Calculated properties

Al-substituted Mo site at the tetragonal MoSi$_2$(110)–β-Si$_3$N$_4$(0001) coincidence-lattice interface, Mo replaced by a solute atom 1.1 Å from the interface, coverage one solute per 0.53 nm², 3 and 1 surface cells matched, relative rotation 29.9°, Si$_3$N$_4$ strained 3.1% and 2.8% | r2SCAN meta-GGA (remark: not checked against measurements; an idealized interface, with no sites tried inside the Si3N4) | segregation energy from a substitutional site in bulk MoSi2 (negative if bound) -3.26 eV
substitutional Cu on Mo sites at the MoSi$_2$(110)/TaN(0001) interface (tetragonal MoSi$_2$, Ta-terminated WC-type TaN), substituting on the most open Mo site, one solute atom per 0.71 nm², matched at 4:9 surface cells, rotated by 0.1°, TaN strained by 2.8% and 2.5% | r2SCAN meta-GGA (remark: not checked against measurements; an idealized interface, with no sites tried inside the TaN) | segregation energy from a substitutional site in bulk MoSi2 (negative if bound) -2.41 eV